DFT results

We ran DFT (LDA) on WHfO4 (P21) and found that its formation energy is -3.03 eV/atom.

When Bi2AlGa (P3m1) is calculated with DFT-r2SCAN (remark: without LO-TO splitting), the highest zone-center phonon is 289 cm-1.

When Li2CoMnO4 (P2/c) is calculated with PBE+U, the formation energy is -1.95 eV/atom.

We ran DFT-PBEsol on Al2B3N5 (R3m) and found that its electron effective mass is 0.44 m_e.

When CuInPCl (I212121) (+1% biaxial strain in the (001) plane) is calculated with DFT-PBEsol, the energy relative to the unstrained cell is 0.829 meV/atom.

We ran DFT (LDA) on FeNi (R-3m) (remark: doubtful: it includes the strain energy of another functional's geometry) and found that its energy relative to the C2/m structure is 4.29 meV/atom.

We ran HSE06@PBE on ZnSiO3 (Ibam) (+0.5% uniaxial strain along [010]) and found that its calculated smallest direct gap is 5.575 eV.

We ran PBEsol+D3(BJ) on CsPbI2Br (Pmmm) (started as P21/m) (remark: doubtful: it includes the strain energy of another functional's geometry) and found that its energy relative to the Pmmm structure is -0.17 meV/atom.